Computed values

With r2SCAN, we obtain for NaAlHf2O6 (R3, No. 146) a conduction-band effective mass of 1.59 m0.
Calculations on Ga4NAs2Sb (I-42m, No. 121) with PBEsol (remark: doubtful: the gap is so narrow that the bands may be inverted) yield a conduction-band effective mass of 0.03 m0.